Bi4Se3S2Te [Cm, No. 8] by PBE+D3(BJ) => energy of mixing ΔE_mix (reference states: Bi4Se5Te and Bi4S5Te, both in space group C2/m) 3.795 meV atom⁻¹
Bi4Se2S3Te [Cm, No. 8] by revTPSS (remark: doubtful: it includes the strain energy of another functional's geometry) => energy of mixing ΔE_mix (reference states: Bi4Se5Te and Bi4S5Te, both in space group C2/m) 0.287 meV atom⁻¹